According to r²SCAN with spin-orbit coupling in second variation, PbMn4As2 (space group P63/mmc, no. 194) has an orbital moment of the most magnetic atom in r2SCAN of 0.032 μB.
According to r²SCAN+rVV10, the neodymium disulfide(10-2) surface (space group P21/c, no. 14) has a surface energy of 0.87 J/m2.
At the r²SCAN+rVV10 level, TaAuO4 (space group C2/c, no. 15) shows a formation energy of -1.83 eV/atom.
At the a test of r²SCAN's magnetic order (no splitting calculated) level, OsInO4 (space group P21/c, no. 14) (remark: not an altermagnet) shows a mean altermagnetic splitting in HSE06 of 0.000 eV.
At the DFT-r2SCAN level, PtCo4Fe (space group P-6, no. 174) shows a volume of 11.8 Å³/atom.
According to r²SCAN+rVV10, silica (space group P63/mmc, no. 194) has a density of 3.66 g/cm³ and a cohesive energy of 5.93 eV/atom. Experiment gives SiO2 (amorphous, fused quartz fiber) a density of 2.2 g/cm³. Experiment gives SiO2 (phase not stated) a cohesive energy of 433 kcal/mol.
At the DFT-r2SCAN level, GeMoO4 (space group P-1) shows a density of 6.40 g/cm³ and an energy above competing phases of 41 meV/atom.
At the DFT-r2SCAN level, ScBi2O6 (space group P-62m, no. 189) shows a net magnetic moment of 0.00 μB/atom.
At the r²SCAN+rVV10 level, Mo2Te3 (space group P63/mcm, no. 193) shows a largest atomic moment of 1.81 μB, a magnetisation of 0.00 T, a size of the spin polarisation at Fermi level of 0.00 % and a lead of parallel spins over the best other order of -75 meV per magnetic atom.
At the DFT-r2SCAN level, the Co7H(0001) surface (space group R-3m, no. 166) (another cut) shows a surface energy of 1.32 J/m2.
According to r²SCAN+rVV10, MnVTa (space group Imma, no. 74) has a largest atomic moment of 1.85 μB, a magnetisation of 0.00 T, a size of the spin polarisation at Fermi level of 0.00 % and a lead of parallel spins over the best other order of -13.3 meV per magnetic atom.
According to DFT-HSE06, Ti3Fe8O18 (space group C2/m, no. 12) has a largest atomic moment of 3.97 μB, a magnetisation of 0.00 T and a lead of parallel spins over the best other order of -208 meV per magnetic atom.
According to DFT-r2SCAN, Bi2CdAu2Cs2 (space group I4/mmm, no. 139) has a computed band gap of 0.00 eV.
According to DFT-r2SCAN, PtRh2Co3 (space group Cmcm, no. 63) has a density of 12.39 g/cm³, a cohesive energy of 5.14 eV/atom and a states at Fermi level of 0.857 per eV per atom.
At the DFT-r2SCAN level, Fe9BeAl17 (space group P4/mmm) shows a volume of 12.4 Å³/atom.
At the r²SCAN+rVV10 level, ZnGa2Te4 (space group I-42m) shows a net magnetic moment of 0.00 μB/atom.
At the DFT-r2SCAN level, GaFeGe2 (space group P42/mnm, no. 136) shows a volume of 16.6 Å³/atom.
At the DFT-r2SCAN level, InYN2 (space group R-3m, no. 166) shows a formation energy of -0.95 eV/atom.
According to DFT-r2SCAN, bismuth uranate (space group C2/m, no. 12) has a formation energy of -2.22 eV/atom.
According to DFT-r2SCAN, La2O3 (space group R32) has a computed least direct gap of 3.94 eV. Measurements on La2O3 (C-form, Ia-3) find an optical gap of 5.6 eV (film, onset of strong absorption, UV absorption edge).
According to r²SCAN with spin-orbit coupling in second variation, Pt7Pd6CoFe4 (space group Amm2, no. 38) has an orbital moment of the most magnetic atom in r2SCAN of 0.059 μB.
At the DFT-r2SCAN level, VNbSrNaO6 (space group Fdd2, no. 43) shows a computed least direct gap of 0.42 eV and a computed band gap with spin-orbit coupling of 0.41 eV.
According to r²SCAN+rVV10, Mg2Ti(CN2)N2 (space group C2/c) has a formation energy of -1.18 eV/atom.
At the DFT-r2SCAN level, Zr5O3 (space group C2) shows a volume of 15.7 Å³/atom.